compound; case; theory; remark; Ga 1s binding energy shift in the initial-state approximation, relative to the Ga mean in the pristine film [eV]; initial-state Ga 1s core-level shift (CLS) from the same atom's binding energy in the pristine structure [eV]
Ga-Zn-O in the amorphous phase (Ga:Zn at. ratio 5:1); "Ga atom (with a share of the trapped electrons; neighbours O at 1.92, 1.95 and 2.04 Å; nearest metal Ga at 2.52 Å; 1.59 Å from the defect) at an O vacancy (charge 0; the missing O was bonded to 2 Ga and 1 Zn; nearest metals Ga at 1.2 Å, Ga at 1.6 Å, Zn at 2.5 Å, Ga at 3.1 Å and Ga at 3.3 Å)"; r2SCAN; "not checked against measurements; a learned potential made the glass; with the core hole its sign may differ"; 0.37; -0.01
Ga-Zn-O in the amorphous phase (Ga:Zn at. ratio 1:2); "Ga atom (bonded to 4 O; 3.93 Å from the defect) at interstitial H (charge -1; as H on metal; nearest metals Ga at 1.7 Å, Zn at 1.7 Å, Ga at 2.6 Å, Zn at 2.9 Å and Zn at 3.3 Å)"; r2SCAN; "not checked against measurements; a learned potential made the glass; usually not the lowest form at this charge; without the cell's charged background, about 0.2 eV higher per unit of positive charge; with the core hole its sign may differ"; 0.35; -0.10
amorphous multicomponent oxide with In, Ga and Zn cations in a mole ratio of 1:3:6; "Ga atom (neighbours O at 1.83, 1.88 and 1.94 Å; H at 1.57 Å; nearest metal Zn at 3.04 Å; 1.57 Å from the defect) at an O vacancy with one H 4.2 Å away (charge -1; as H on metal; the missing O was bonded to 1 Ga and 3 Zn; the metals nearest to the vacant site are Zn at 1.4 Å, Zn at 1.4 Å, Zn at 1.6 Å, Zn at 3.4 Å and Zn at 3.4 Å)"; r2SCAN; "not checked against measurements; a learned potential made the glass; metals trap two of the electrons, and in HSE06 such forms are almost never as stable as charge +1; without the cell's charged background, about 0.2 eV higher per unit of positive charge; with the core hole its sign may differ"; 0.03; -0.09
In-Ga-O in the amorphous phase (In:Ga at. ratio 1:5); "Ga atom (bonded to 4 O; 3.79 Å from the defect) at interstitial H (charge -1; as a hydroxyl; nearest metals Ga at 2.3 Å, Ga at 2.6 Å, In at 2.7 Å, Ga at 2.8 Å and Ga at 3.1 Å)"; r2SCAN; "not checked against measurements; a learned potential made the glass; metals trap two of the electrons, and in HSE06 such forms are almost never as stable as charge +1; without the cell's charged background, about 0.2 eV higher per unit of positive charge; with the core hole its sign may differ"; -0.05; -0.06
amorphous multicomponent oxide with In, Ga and Zn cations in a mole ratio of 1:2:1; "Ga atom (bonded to 4 O; 3.07 Å from the defect) at interstitial H (charge -1; as H on metal; nearest metals Zn at 1.6 Å, Ga at 1.9 Å, Ga at 3.0 Å, Ga at 3.1 Å and Ga at 3.2 Å)"; r2SCAN; "not checked against measurements; a learned potential made the glass; usually not the lowest form at this charge; without the cell's charged background, about 0.2 eV higher per unit of positive charge; with the core hole its sign may differ"; -0.04; -0.03